Task: estimate the LDA (VWN)+SOC result for Ti2AuZn (space group I4/mmm).
Answer: N(E) within ~0.2 eV of EF 1.108 states/eV per atom and average band velocity magnitude at EF 3.710 10⁵ m/s

Q: What does r2SCAN give for CrFe4Pd (space group F-43m)?
A: The N(E) within ~0.2 eV of EF is 0.678 states/eV per atom, the spin polarisation in the vicinity of the Fermi level is -32.86 % and the maximum local spin moment is 3.474 μB.

Task: estimate the HSE12 result for VWIrCu (space group Pmmm).
Answer: N(E) within ~0.2 eV of EF 0.386 states/eV per atom and average band velocity magnitude at EF 6.269 10⁵ m/s

Task: estimate the HSE06 result for MgGa2Zn2 (space group I4/mmm).
Answer: N(E) within ~0.2 eV of EF 0.243 states/eV per atom

Q: What does PBEsol give for Hf4CN3 (space group P-3m1) (fixed Nb4CN3 cell)?
A: The N(E) within ~0.2 eV of EF is 0.269 states/eV per atom.

Task: estimate the HISS result for RhAu2Zn3 (space group P4/mmm) (fixed RhNi2Zn3 cell).
Answer: N(E) within ~0.2 eV of EF 0.208 states/eV per atom

Task: estimate the rSCAN result for MgPd3Co2 (space group P-3m1).
Answer: N(E) within ~0.2 eV of EF 0.660 states/eV per atom, spin polarisation in the vicinity of the Fermi level -69.05 % and maximum local spin moment 2.184 μB

Q: What does LDA give for Y4RuCu3 (space group P4/mmm)?
A: The N(E) within ~0.2 eV of EF is 0.625 states/eV per atom.

Task: estimate the HSE06 result for ScAuZnAl (space group F-43m).
Answer: N(E) within ~0.2 eV of EF 0.239 states/eV per atom, average band velocity magnitude at EF 10.09 10⁵ m/s, Hill shear modulus 36.70 GPa, VRH-averaged elastic modulus E 98.81 GPa, elastic tensor component C11 131.2 GPa and elastic tensor component C12 94.84 GPa

Task: estimate the AM05 result for MoVB4 (space group P6/mmm).
Answer: N(E) within ~0.2 eV of EF 0.416 states/eV per atom

Q: What does r2SCAN give for NiCuBi2 (space group P-3m1)?
A: The N(E) within ~0.2 eV of EF is 0.392 states/eV per atom and the average band velocity magnitude at EF is 7.441 10⁵ m/s.

Task: estimate the HSE06 result for MgTaSb (space group P4/nmm).
Answer: N(E) within ~0.2 eV of EF 0.414 states/eV per atom